* Ti3TaRu2 (space group P4/mmm), Zr substituting for Ta, 1 in 4: r2SCAN+SOC DOS near EF (about ±0.4 eV) 0.614 states/eV per atom
* AuNi4Tb (space group No. 216), neutral point defect Au_Ni, 24 atoms per supercell: PBEsol+SOC DOS near EF (about ±0.4 eV) 1.718 states/eV per atom, total magnetization of the cell 26.84 Bohr magnetons, largest local spin magnetic moment μ_spin 5.843 Bohr magnetons, largest magnitude of the atomic orbital moment μL 1.231 Bohr magnetons